First-principles data

## Al4Sb3As in P-43m, Re on Al's site, an ordered alloy
r2SCAN+rVV10 results
remark: this charge state isn't settled
Bader charge on Re for defect charge state q = +1: 0.17 e

## Zn$_7$MgSe$_8$ in F$\bar{4}$3m, #216, Re-for-Mg substitution (Re$_\text{Mg}$), chemically ordered alloy
r2SCAN results
Bader charge on Re for defect charge state q = +3: 1.04 e
Bader charge on Re for defect charge state q = +2: 0.94 e
Bader charge on Re for defect charge state q = +1: 0.81 e

## InAl7N8 in Cm, Re on In's site, an ordered alloy
r2SCAN results
Bader charge on Re for defect charge state q = +4: 2.39 e
Bader charge on Re for defect charge state q = +3: 2.18 e
Bader charge on Re for defect charge state q = +2: 1.94 e
Bader charge on Re for defect charge state q = +1: 1.62 e
Bader charge on Re for defect charge state q = 0: 1.22 e

## cubic calcium difluoride, Re-for-Ca substitution (Re$_\text{Ca}$)
r2SCAN results
Bader charge on Re for defect charge state q = -2: 0.17 e
Bader charge on Re for defect charge state q = -3: -0.43 e
Bader charge on Re for defect charge state q = -4: -1.09 e